Calculated properties

When Ti_Cu⁰ in tetragonal Ti2WCu [P4/mmm] (32 atoms per supercell) is calculated with r2SCAN+rVV10, the average DOS within approximately ±0.4 eV of the Fermi level is 0.957 states/eV per atom. We ran r2SCAN+SOC on the cubic MgPtPdAl(110) surface [F-43m] (13.1 Å thick layer) (remark: doubtful: it includes the strain energy of another functional's geometry) and found that its specific surface energy is 1.26 J/m2. When the (100) surface of Ag4Cu [Cmcm] (4.0 Å film) is calculated with LDA (remark: doubtful: it includes the strain energy of another functional's geometry), the specific surface energy is 1.56 J/m2. We ran r2SCAN on Mg_Al⁰ in trigonal Mg3Y3Pt2Al [P31m] (54 atoms per supercell) and found that its average DOS within approximately ±0.4 eV of the Fermi level is 0.656 states/eV per atom. When a neutral S vacancy (site 3 of 3) in WMoS3Te [R3m] (24-atom cell, from the pure elements) is calculated with rev-vdW-DF2 (remark: doubtful: it includes the strain energy of another functional's geometry), the formation energy is 3.73 eV. We ran r2SCAN on the tetragonal BaPt4In6(001) surface [I-42m] (5.0 Å thick layer) and found that its calculated band gap Eg is 0.00 eV. When Sn_Se⁰ (site 2 of 5) in trigonal Pb3Sn3SSe5 [P3m1] (36 atoms per supercell) is calculated with LC-ωPBE+SOC, the calculated widest band gap in the vicinity of the Fermi level is 1.507 eV and the calculated energy of the lowest unoccupied state relative to the highest occupied state is 1.507 eV. When Te_S in hexagonal Hf2S [P6_3/mmc] (1-in-8 replacement) is calculated with TM, the average DOS within approximately ±0.4 eV of the Fermi level is 0.449 states/eV per atom. We ran HSEsol on the tetragonal NiIn3(100) surface [P4_2/mnm] (6.8 Å thick layer) and found that its vacuum work function is 4.19 eV. When Mo_Ti in B11 TiAu (1-in-16 replacement) is calculated with r2SCAN, the substitution energy is 1.34 eV. We ran PBEsol+U on Ti substituting for Gd in M-type GdTaO4 [C2/c] (1 in 4) and found that its net spin magnetization integrated over the cell is 22 μB and its max. atomic spin moment ms is 6.847 μB. When tetragonal BaRuAs [P4/nmm] is calculated with BEEF-vdW, the calculated band gap Eg is 0.00 eV. When Zr2PtS6 [P-3m1] is calculated with PBE0, the calculated widest band gap in the vicinity of the Fermi level is 1.881 eV and the calculated energy of the lowest unoccupied state relative to the highest occupied state is 1.881 eV. We ran MACE-MPA-0 (machine-learned potential) on Ta_i⁰ in trigonal TiHfTaSe6 [P3m1] (36-atom cell, chemical potentials of the pure elements) (remark: doubtful: it includes the strain energy of another functional's geometry) and found that its formation energy is -0.93 eV. When Al substituting for Mg in MgNiP [P4/nmm] (1 in 16) is calculated with HSE06, the average DOS within approximately ±0.4 eV of the Fermi level is 0.330 states/eV per atom. When orthorhombic CuGe2P3 [Imm2] is calculated with r2SCAN, the V/N is 19.1 Å^3/atom. When a (100) film of Zr2AlSi2 (about 8 Å thick (on the ordered crystal's own axes)) is calculated with PBEsol+D3(BJ)-ATM, the average DOS within approximately ±0.2 eV of the Fermi level is 0.557 states/eV per atom. When tetragonal Mg3Sc4Cu [P4/mmm] is calculated with r2SCAN, the formation energy per atom is -0.10 eV atom⁻¹. We ran r2SCAN+D3(BJ) on Ga substituting for Sn (site 2 of 4) in Sn2Si2Ge3 [Cm] (1 in 12) and found that its substitution energy is -0.25 eV. We ran r2SCAN on orthorhombic PtCo4Ni3 [Pmm2] and found that its V/N is 11.4 Å^3/atom. We ran MACE-MPA-0 (machine-learned potential) on monoclinic Li3AlGa2O6 [Cm] and found that its isotropic aggregate VS is 3.390 km/s and its ΘD (elastic) is 506.5 K. When tetragonal Rh4CoAl5 [P4/mmm] is calculated with SevenNet-0 (machine-learned potential), the incompressibility is 188 GPa. We ran r2SCAN+SOC on Ag substituting for W in WP2 [C2/m] (10% Ag) and found that its average DOS within approximately ±0.4 eV of the Fermi level is 0.352 states/eV per atom. We ran BEEF-vdW on the 2H-CuAlO2(10-10) surface [P6_3/mmc] (9.9 Å thick layer) (remark: doubtful: it includes the strain energy of another functional's geometry) and found that its specific surface energy is 0.95 J/m2.